{"formula": "ScZrPSe", "sg": "R3m, rhombohedral", "xc": "HISS", "theoretical energy band gap [eV]": 0.0}
{"formula": "Ba4N2HBr", "sg": "R-3m, rhombohedral", "xc": "r²SCAN", "remark": "without LO-TO splitting", "ω_max(Γ) [cm^-1]": 727}
{"formula": "Hf2ZrNbN4", "sg": "P3m1, trigonal", "xc": "MACE-MPA-0 (machine-learned potential)", "atomic volume [A^3/atom]": 12}
{"formula": "IrPt4", "sg": "I4/m", "case": "+1% uniaxial strain along [110]", "xc": "MACE-MPA-0 (machine-learned potential)", "atomic volume [A^3/atom]": 15}
{"formula": "Mg2CuAlSe4", "sg": "I-42m, tetragonal", "case": "+3% biaxial strain in the (100) plane", "xc": "HSE", "remark": "without LO-TO splitting", "ω_max(Γ) [cm^-1]": 351}
{"formula": "HfSiC2", "sg": "Pmn21, orthorhombic", "xc": "DFT-LDA", "mean density of states in a window of roughly ±0.2 eV centred on E_F [states/eV per atom]": 0.168}
{"formula": "ordered MgTe0.5Se0.5", "sg": "P4/mmm, tetragonal", "xc": "PBEsol0", "remark": "doubtful: it includes the strain energy of another functional's geometry", "ΔE_mix vs. Fm-3m MgSe and Fm-3m MgTe [meV/atom]": 57.96}
{"formula": "SrFeCoP2", "sg": "I-4m2, tetragonal", "xc": "r²SCAN", "lowest q = 0 optical phonon frequency ν_opt (minus sign if imaginary) [cm^-1]": 117.6}